{"compound": "Ta3Nb2W", "space_group": "Cmmm", "method": "DFT (LDA)", "remark": "doubtful: it includes the strain energy of another functional's geometry", "energy of mixing from Nb5W and Ta5W in the Cmmm structure [meV/atom]": -8.330}